[r2SCAN+rVV10] Cd3AgTe4 [I-42m]: mean atomic volume = 33.5 Å³ per atom
[r2SCAN] AlNi2Ho2 [Immm]: formation energy = -0.57 eV atom⁻¹
[r2SCAN+rVV10] GaZnAgSe3 [Cm]: shear modulus μ = 21 GPa, elastic modulus = 57 GPa
[r2SCAN+rVV10] Sn4In7Zn4MoSb16 [P-4]: calculated density = 5.70 g/cc, energy relative to competing phases = 81 meV per atom, crystal binding energy relative to isolated atoms = 2.86 eV atom⁻¹, total DOS at the Fermi energy = 0.11 per eV per atom
[PBEsol] CaFe2P2 [I4/mmm]: magnetic moment per atom = 0.00 μB per atom
[r2SCAN+rVV10] ScGdRb2O4 [P2/m]: calculated density = 5.68 g/cc, crystal binding energy relative to isolated atoms = 5.63 eV atom⁻¹
[the RPA on formation and cohesion (on r2SCAN's orbitals)] Pt4Re [I4/m]: RPA energy of formation ΔE_f = -0.13 eV atom⁻¹, RPA atomization energy per atom = 6.17 eV atom⁻¹
[r2SCAN+rVV10, against HSE06's band edges] Mg2CdTe3 [Cmc21], Li on Mg's site: dopant acceptor ionisation energy from the valence-band edge = 0.49 eV, deepest defect transition level, from the nearer of the VBM and CBM = 0.49 eV
[r2SCAN] Ir3Os3Re [P6_3/m]: bulk elastic modulus = 407 GPa
[r2SCAN+rVV10] BAsSe3 [P2_1/c]: calculated density = 4.09 g/cc, energy relative to competing phases = 58 meV per atom, crystal binding energy relative to isolated atoms = 3.60 eV atom⁻¹
[r2SCAN] InScS2 [P6_3/mmc]: formation energy = -1.51 eV atom⁻¹
[HSEsol] Sr5Sc12TeSe24 [P1]: calculated energy band gap = 1.35 eV
[HSE06] RaCO3 (radium carbonate) [Pnma]: calculated direct band gap = 6.29 eV
[r2SCAN+rVV10] SnSe2 (tin(IV) selenide) [Fd-3m]: calculated density = 5.73 g/cc, energy relative to competing phases = 6 meV per atom, crystal binding energy relative to isolated atoms = 3.37 eV atom⁻¹ [measured: SnSe2 (P-3m1): cohesive energy 3.03 eV per atom (heats of formation); SnSe2 (trigonal, P-3m1): density 6.01 g/cm³]
[r2SCAN] IrRe3 [P6_3/mmc]: formation energy = -0.24 eV atom⁻¹
[r2SCAN] (110)-oriented ThTe4 surface [P4/nbm]: specific surface energy = 0.15 J m⁻²
[PBEsol] Ti5ScN4 [P-1]: shear modulus μ = 139 GPa, elastic modulus = 337 GPa
[r2SCAN] (110)-oriented Cr2V surface [I4/mmm]: vacuum work function = 4.56 eV
[r2SCAN] Zr3C2Po [P6_3/mmc]: calculated density = 8.27 g/cc, energy relative to competing phases = 51 meV per atom, crystal binding energy relative to isolated atoms = 6.61 eV atom⁻¹, total DOS at the Fermi energy = 0.24 per eV per atom
[r2SCAN] Ca3Y2Si3O12 [I41/acd]: shear modulus μ = 63 GPa, elastic modulus = 166 GPa
[r2SCAN+U+rVV10] CoAl2O4 [P4122]: formation energy = -2.77 eV atom⁻¹ [measured: CoAl2O4 (Fd-3m): formation enthalpy -1948.9 kJ/mol, or -2.8856 eV/atom (298 K)]
[r2SCAN] Mo3Ta2Mg2Si2N10 [C2/m]: mean atomic volume = 10.2 Å³ per atom
[r2SCAN+rVV10] Rb2Cs4C32Te9 [Pmm2]: mean atomic volume = 20.8 Å³ per atom
[r2SCAN] NiPd3Si4 [Pmc21], neutral Ni vacancy: M_tot(with vacancy) − M_tot(pristine) = 0.00 Bohr magnetons
[r2SCAN] BeSnO3 [R-3c]: formation energy = -2.22 eV atom⁻¹
[r2SCAN+rVV10] (101)-oriented Sc2SiAs surface [Cmcm]: specific surface energy = 1.13 J m⁻²
[HSE06] BeRb2GeTe2Se2 [C2/c]: calculated direct band gap = 2.08 eV
[r2SCAN] Mg3Rb9H14F [I4/mcm]: calculated density = 2.58 g/cc, energy relative to competing phases = 20 meV per atom, crystal binding energy relative to isolated atoms = 2.17 eV atom⁻¹
[r2SCAN+U] Fe4As2O9 [P321], element: O: energy to create one oxygen vacancy on a crystal facet = 3.66 eV
[r2SCAN+rVV10] Pd31Se6 [Cmm2] (remark: the magnetic order is undecided): largest atomic magnetic moment = 0.19 Bohr magnetons, spontaneous magnetization = 0.05 T, modulus of the electron spin polarization P(E_F) = 30 %, energetic preference for ferromagnetism over the lowest-lying alternative ordering = 0.0 meV per magnetic atom
[r2SCAN+rVV10] Sc4GeTe3 [Cmmm]: calculated energy band gap = 0.00 eV
[r2SCAN+rVV10] ZnAl2SiN4 [Pmn21]: calculated density = 4.10 g/cc, energy relative to competing phases = -5 meV per atom, crystal binding energy relative to isolated atoms = 5.50 eV atom⁻¹